Simulation summary

## As₃FK₂Mn₄ (space group I4̄m2, No. 119)
r2SCAN+rVV10 results
computed least direct gap: 0.61 eV